Calculated properties

LAK on r²SCAN geometries run on a-InGaZnO (In:Ga:Zn = 1:1:2), O atom (bonded to 1 Ga and 2 Zn; 2.84 Å from the defect) at an O vacancy holding two H (charge 0; as two H on metals; the missing O was bonded to 1 Ga and 2 Zn; nearest metals Ga at 1.9 Å, Zn at 1.9 Å, Zn at 2.1 Å, Zn at 3.1 Å and Ga at 3.3 Å) (remark: such values missed their lab check; a learned potential made the glass) finished: ¹⁷O quadrupolar coupling constant C_Q = -2.47 MHz
harmonic transition-state theory on r²SCAN+rVV10//rev-vdW-DF2 run on the reaction cyclo[CCCH2CH2CHCHCH2CH2]* + O* → cyclo[CCCH2CH2CCHCH2CH2]* + OH* on Ir(100) (remark: the same calculation in rev-vdW-DF2 missed its lab check on barriers) finished: base-10 logarithm of the per-site forward rate constant in s⁻¹ at 200 °C and unit coverages = 2.2, base-10 logarithm of the per-site forward rate constant in s⁻¹ at 300 °C and unit coverages = 4.1, base-10 logarithm of the per-site forward rate constant in s⁻¹ at 400 °C and unit coverages = 5.4, log10 kb (s⁻¹ per site, unit coverages) at 300 °C = -1.3
rev-vdW-DF2 run on W_Si defect 3.4 Å beneath the Si/Ti-terminated (210) surface of TiSi, axes b < c < a finished: perpendicular height of tungsten measured from the outermost atoms of the clean surface = -3.44 Å, shift of W from its lattice site = 0.34 Å, shortest W–Si distance = 2.52 Å, shortest W–Ti distance = 2.52 Å, Bader charge on W = -1.03 e, maximum host-atom displacement Δr_max = 0.27 Å
HSE06 hybrid DFT run on diamond cubic Si [Fd-3m], Al on Si's site next to Te on Si's site, in its lowest form at each charge finished: thermodynamic transition level ε(+1/0) relative to the valence band maximum at a hydrostatic volumetric strain of -1.5% = 1.048 eV, thermodynamic transition level ε(+1/0) relative to the valence band maximum at a hydrostatic volumetric strain of +1.5% = 1.076 eV, CTL (+1/0) from the valence band edge at -1% strain, [110] uniaxial loading, most favourable orientation = 0.966 eV, CTL (+1/0) from the valence band edge at +1% strain, [110] uniaxial loading, most favourable orientation = 0.999 eV
TASK run on Ga vacancy near the pseudomorphic Al0.25Ga0.75N/GaN(0001) interface, 3.6 Å into the GaN from interface 1, the Ga face, (0001), of GaN against Al0.25Ga0.75N, at a site bonded to 4 N (remark: one site in one model; a metastable level in HSE06; the defect moves or rebonds away from this site; the same calculation in HSE06 missed its lab check) finished: thermodynamic charge-state transition energy (+3/+2) from the valence band top of GaN = 0.66 eV
B2GP-PLYP-D3(BJ)//ωB97X-D3(BJ) run on the gas-phase dissociative ionization e⁻ + Hf(OMe)4(py) → Hf(OMe)3(py) + OCH3⁺ (rearranged) + 2 e⁻, py: pyridine (remark: not checked against measurements) finished: reaction threshold energy from thermochemistry at 0 K = 11.68 eV
RPBE ΔSCF on r²SCAN+rVV10 geometries run on bare Rh(111), I atom (bonded to 3 Rh of the surface) of reacted TiI4 (split into I3Ti (on Rh) and I (on Rh)), coverage 1.01 per nm² (remark: not checked against measurements; other products may be lower) finished: core-level I 3d5/2 binding-energy shift (relative to I bonded to Ti in gaseous titanium tetraiodide, after adding the adsorbate-free surface's work function) = -1.35 eV
ωB97X-D3(BJ) run on ligand redistribution GeH4(g) + BCl3(g) → GeH3Cl(g) + BHCl2(g) finished: bond length r(Ge–H) (reactant 1, reacting bond) = 1.53 Å, Mayer bond order of the first reactant's reacting germanium–hydrogen bond = 0.96, Hirshfeld partial charge on the Ge atom of the first reactant = 0.24 e, B–Cl bond length (reacting bond, second reactant) = 1.74 Å, Mayer bond order in reactant 2 of the B–Cl bond involved in the reaction = 1.33, B Hirshfeld charge (reactant 2) = 0.16 e
HSE06 hybrid DFT run on Ge (germanium), F–F defect pair (F_i–F_i), at the measured lattice, charge 0, C2h symmetry, local vibrational mode: the 2nd highest of 4, shared by the defect's F and F (remark: the cell may be too small) finished: vibrational wavenumber in the harmonic approximation using a cell with 64 sites and a single k point = 391 1/cm
r²SCAN+rVV10 run on antipolar orthorhombic (Pbca) ZrO2 doped with 6.25 cat.% Er, charge-compensated by oxygen vacancies on 1.56% of the O sites, clamped to the polar phase's (111) plane at +2% biaxial strain, in its own lowest orientation, one quasi-random Zr30Er2O63 cell finished: cell volume per cation = 34.79 Å³, mean biaxial stress (tension positive) = 7.0 GPa
transition-state theory on r²SCAN+rVV10 run on La2Si2O7 (amorphous), reaction La-O + NH3 → La-NH2 + H-O of one molecule with one La-O bond, at one 2.64 Å bond picked as typical, with the attacked La bonded to 8 O, and the leaving O to 1 Si and 3 La at angles of 94°, 98° and 113° to the bond (remark: not checked against measurements; a learned potential made the glass; other bonds change too; may be several orders of magnitude too high; the search is unsure in glasses with a metal; the attacked bond doesn't fully break; a higher saddle may lie on the way; no tunnelling or back reaction) finished: base-10 logarithm of the unimolecular rate constant in s⁻¹ for reaction of the pre-reactive complex at 25 °C = -12.7, log10 per-bond rate (s⁻¹, equilibrated with 1 bar of gas, 25 °C) = -24.7
HSE06 on r²SCAN geometries run on a-InGaZnO (In:Ga:Zn = 3:1:2), O atom (bonded to 1 Ga and 3 Zn; 3.61 Å from the defect) at an O vacancy (charge +2; the missing O was bonded to 1 In, 1 Ga and 1 Zn; nearest metals Zn at 1.8 Å, Ga at 2.0 Å, In at 2.6 Å, In at 3.3 Å and In at 3.4 Å) (remark: such values missed their lab check; a learned potential made the glass; the structure isn't a minimum in HSE06) finished: ¹⁷O quadrupolar coupling constant C_Q = -3.25 MHz
r2SCAN meta-GGA run on a-InGaZnO (In:Ga:Zn = 2:3:1), Ga atom (bonded to 5 O; 2.50 Å from the defect) at an O vacancy with one H 6.0 Å away (charge -1; as H on metal; the missing O was bonded to 1 In and 2 Ga; the metals nearest to the vacant site are In at 2.0 Å, Zn at 2.3 Å, Ga at 2.5 Å, Ga at 3.0 Å and In at 3.1 Å) (remark: not checked against measurements; a learned potential made the glass; it may ionize in a larger cell; metals trap two of the electrons, and in HSE06 such forms are almost never as stable as charge +1; without the cell's charged background, about 0.2 eV higher per unit of positive charge; with the core hole its sign may differ) finished: Ga 1s XPS binding energy shift (initial-state approximation) referenced to the mean of all Ga sites in the defect-free film = -0.04 eV, Ga 1s binding energy shift in the initial-state approximation, relative to the same atom without the defect = -0.16 eV
ωB97X-D3(BJ) run on an intermediate of the gas-phase protolysis WH2Cp2 + PH3 → WH(PH2)Cp2 + H2, singlet, whose only reacting bonds are the old W-H and the new W-P finished: S − ΣS(free reactants) at 298 K, 1 bar = -141.3 J/(mol K), tungsten–hydrogen interatomic distance for the additional bond joining the reactants = 1.68 Å, Mayer bond index of the additional W–H bond joining the two reactants = 0.87, Hirshfeld fragment charge (first reactant) = 0.29 e
rev-vdW-DF2 run on CH3C(CH)C(CH2)CH3 adsorbed on the Al/Ru termination of RuAl(110) finished: Bader charge on the adsorbate (net) = -0.91 e, change in work function due to adsorption of one adsorbate per 1.01 nm² = -0.86 eV, highest adsorbate normal-mode frequency (harmonic approximation) = 3022 1/cm
rev-vdW-DF2 run on α-cristobalite SiO2(101) with 4.9 single silanols per nm², band of the bend of OH bonded to Hf and Si (mixed with the Hf-O stretch of OH bonded to Hf; the lower in wavenumber of 2 such; one mode per cell) at the reacting site after the step O-Hf(C5H5)(OH)2* + H2O → O-Hf(OH)3* + CpH (earlier: HfCp(NMe2)3 binds at O-H and loses NMe2 as HNMe2, then H2O replaces the grafted group's NMe2 with OH, releasing HNMe2 (twice)), 1.6 nm² cell (remark: not checked against measurements; the product may have lower forms; less sure, as it couples to atoms that were held) finished: infrared intensity per cell for polarization perpendicular to the surface = 3.2 km/mol
PBE0-D3(BJ) on r²SCAN+rVV10 geometries run on borosilicate glass (BSG) with 4 B atoms per 15 Si atoms (Si30B8O72 cell), one NH3 molecule, at one cell's bottleneck, in a ring of 7 Si and 7 O atoms, centred 1.85 Å from the nearest atom of the undisturbed glass, closest contact H to O 2.01 Å (remark: not checked against measurements; the glass is a bond-switching model; a lower path may be missing) finished: gas permeation barrier, taken as the maximum insertion energy along the easiest path through the glass with respect to the free gas = 0.63 eV, diffusion activation energy ED (maximum along the most favourable pathway through the glass, measured from the most stable site) = 1.69 eV
optB88-vdW on rev-vdW-DF2 geometries run on bare Ni(111), ordered monolayer of the phosphonic acid C11H25O4P (R-PO(OH)2 → RPO3H* + ½ H2, R = 11-hydroxyundecyl), 4.81 molecules per nm², 1 per cell (remark: this kind of calculation missed its lab check; such changes were mostly too negative; noisy by about 0.05 eV) finished: ΔWF upon coating = -0.63 eV
r2SCAN meta-GGA run on a-InGaZnO (In:Ga:Zn = 1:4:1), O atom (bonded to 2 Ga and 1 Zn; 2.50 Å from the defect) at an O vacancy holding one H (charge -1; as H on metal; the missing O was bonded to 2 Ga and 1 Zn; nearest metals Ga at 1.5 Å, Ga at 1.5 Å, Zn at 2.1 Å, Zn at 3.5 Å and Zn at 3.6 Å) (remark: such values missed their lab check; a learned potential made the glass; metals trap two of the electrons, and in HSE06 such forms are almost never as stable as charge +1) finished: ¹⁷O quadrupolar coupling constant C_Q = 5.56 MHz, quadrupole asymmetry parameter η = 0.80
HSE06 on r²SCAN geometries run on a-In-Zn-O (cation ratio In:Zn = 2:1), O atom (bonded to 4 In; to 3 In without the defect; 2.63 Å from the defect) at an O vacancy holding two H (charge +2; as one H on metal and a hydroxyl; the missing O was bonded to 3 In and 1 Zn; nearest metals In at 2.1 Å, In at 2.1 Å, In at 2.6 Å, Zn at 2.9 Å and In at 3.2 Å) (remark: such values missed their lab check; a learned potential made the glass) finished: ¹⁷O quadrupolar coupling constant C_Q = 3.94 MHz
r²SCAN + T-matrix and Boltzmann transport run on 4H-SiC [P63mc], W on C's site, 4H polytype, hexagonal (h) C site, charge +2, W relaxed off the site, like an interstitial beside a vacancy, no free-carrier scattering, averaged over directions (remark: this method missed its lab check on dopants that give free carriers; the defect's scattering is probably a little low) finished: 300 K lattice thermal conductivity at a defect density of 1E17 cm-3 = 421 W/m·K, κL at room temperature with 1 × 10¹⁸ defects/cm³ = 371 W/m·K, kL (300 K, defect conc. 1e19 cm⁻³) = 228 W/m·K, lattice thermal conductivity κL (300 K, 1e20 defects/cm³) = 84.6 W/m·K
r2SCAN meta-GGA run on NiAl [Pm-3m], under a constant hydrostatic tension of 2 GPa, in shear on (110) along [001], other stresses relaxed, stress and strain counted from the hydrostatic state (remark: not checked against measurements; approximate; only a few wavevectors were tested) finished: σ_true at first loss of stability (by phonon softening) = 17.1 GPa, shear strain (engineering) at the first loss of stability = 18.8 %
HSE06 ΔSCF on r²SCAN+rVV10 geometries run on hydroxylated α-Al2O3(0001) (15.3 bridging OH/nm²), Cl atom (in CH3AlClO3; bonded to Al; accepting an H bond from O) of the adsorbed product of the step O-AlMeCl* + O3 → O-AlCl(OOOMe)* (earlier: AlMe2Cl monomer binds at O-H and loses Me as CH4), coverage 0.73 per nm² (remark: not checked against measurements; the product may have lower forms) finished: gas-phase-referenced Cl 2p3/2 CLS (Me2AlCl, Cl bonded to Al) = -2.95 eV
ωB97X-D3(BJ) run on gas-phase protolysis Nb((CH3)3CN)(N(CH3)2)3 + N2H4 → Nb((CH3)3CN)(N(CH3)2)2(NH2NH) + HN(CH3)2 finished: length of the newly formed Nb–N bond in the first product = 2.00 Å, Mayer bond order between the newly bonded Nb and N atoms in the first product = 0.93, q_Nb (Hirshfeld, product 1) = 0.77 e, H–N internuclear separation for the new bond in the second-listed product = 1.01 Å, Mayer bond order of the new H-N bond in the second product = 0.98
DFT (PBEsol) run on clean Ru(0001), band of the rock of CH3 bonded to C (mixed with the twist of CH2 bonded to C and Zn; the highest in wavenumber of 4 such; one mode per cell) at the reacting site after the step ZnEt2 → ZnEt* + Et*, 1.0 nm² cell (remark: such values missed their lab check in r2SCAN+rVV10; the product may have lower forms) finished: harmonic frequency ω = 1187 1/cm
r²SCAN+rVV10//rev-vdW-DF2 run on SiHCl3/Mo3Si(110) (Si termination, N(CH3)2 precoverage 3.7 nm⁻²), 1.35 nm² cell (remark: the same calculation in rev-vdW-DF2 missed its lab check on clean surfaces; the search may have missed a lower arrangement of the layer) finished: adsorbate binding energy (negative = attractive) = -0.38 eV
binary-encounter-Bethe (BEB) theory on G0W0 levels//ωB97X-D3(BJ) run on gaseous NiBr(NH2), name: amidobromonickel (remark: not checked against measurements) finished: total ionisation cross section σ_ion for 10 eV electrons = 0.00958 Å², total ionisation cross section σ_ion for 12 eV electrons = 0.686 Å², total ionisation cross section σ_ion for 15 eV electrons = 2.08 Å², total ionisation cross section σ_ion for 20 eV electrons = 4.20 Å², total ionisation cross section σ_ion for 30 eV electrons = 7.07 Å², total ionisation cross section σ_ion for 50 eV electrons = 9.53 Å²
r²SCAN-D4//ωB97X-D3(BJ) run on gas-phase protolysis Ru(CH3)Cp(CO)2 + HBr → RuCpBr(CO)2 + CH4 (remark: the same calculation in ωB97M-V missed its lab check on activation energies) finished: ΔHTS (298 K, singlet, step 1 of 2, vs. separated reactants) = 62.7 kJ mol⁻¹
r²SCAN+rVV10 run on perovskite cell of 8 BaTiO3 units with co-substitution of 1 Ba by Na and 1 O by F, lowest arrangement found, stress-free, space group P1 (remark: not checked against measurements; functionals give different space groups) finished: fraction of O character at the top of the valence band = 0.99, titanium character of the conduction-band-edge states = 0.93, oxygen character of the conduction-band-edge states = 0.06
r2SCAN meta-GGA run on additional N atom in a-Ta50C25N25, mean over cells, without zero-point energy (remark: not checked against measurements; a most stable site has a host atom moved to another place, and a lower one may have been missed; a cell of the glass isn't fully settled; the settled glass's own saddles weren't calculated, which makes the barrier unsure; leaves out a cell with no converged saddle; exchange with the host's own atoms wasn't searched, and may be easier; for H in metallic glasses such barriers are mostly above the measured ones; a learned potential made the glass) finished: energy barrier to diffusion E_diff = 3.38 eV
ωB97M-V without VV10//ωB97X-D3(BJ) run on gaseous CrO2(OEt)2, name: diethoxodioxochromium finished: molecular dipole moment = 3.32 D
r²SCAN on HSE06 geometries run on monoclinic HfO2 [P21/c], La on Hf's site next to Nb on Hf's site, charge -1, spin 1/2, about C1 symmetry, nucleus: Hf with 7 O at 2.06 to 2.26 Å, 3.42 Å from the atom with the most spin (remark: hardly checked against measurements for such a metal; the isotropic part lacks core polarization) finished: ¹⁷⁷Hf isotropic hyperfine parameter a_iso = 6.53 MHz, ¹⁷⁷Hf dipolar HFC A_dip (A∥ = A_iso + 2A_dip) = 0.22 MHz